First-principles data

Crystal	Case	Functional	Remark	Defect level E(+3/+2) − E_v, hydrostatic strain with ΔV/V₀ = -1.5% [eV]	Defect level E(+3/+2) − E_v, hydrostatic strain with ΔV/V₀ = +1.5% [eV]	Fermi level above E_V at which the stable charge state changes between +3 and +2, with -2% biaxial strain in the (001) plane [eV]	Fermi level above E_V at which the stable charge state changes between +3 and +2, with +2% biaxial strain in the (001) plane [eV]	(+3/+2) charge transition level above the VBM at -1% strain under uniaxial stress along [100] [eV]	(+3/+2) charge transition level above the VBM at +1% strain under uniaxial stress along [100] [eV]
monoclinic Ga2O3	W_Ga center, lowest-energy structure taken separately for each charge	HSE06	the supercell may bias an open shell's anisotropy; not checked against measurements	1.927	2.000	1.957	1.893	1.977	1.949